DFT results

Calculations on a substitutional nitrogen impurity (N_O) in amorphous InGaZnO₄ (original O-site coordination: Ga, Zn and In at 1.89, 2.02 and 2.18 Å, respectively) with HSE06 (relaxed in HSE06) (remark: a learned potential made the glass; not checked against measurements, and a related check on crystals missed; the RPA puts such levels lower in energy; one site in one model) yield an E_CBM - E(-/+) of 1.14 eV.